Calculated properties

pyrite-type magnesium ditelluride, +3% biaxial strain in the (111) plane by PBE+D3 → theoretical bandgap energy 1.13 eV
AlInP2 in P3m1, trigonal by GGA-PBEsol → static k value 11.8